First-principles data

PBEsol+DMFT run on WFe3 (P4/mmm) finished: largest paramagnetic-state d-shell local moment at long times = 2.216 μ_B, max. d-shell μ_inst = 2.568 μ_B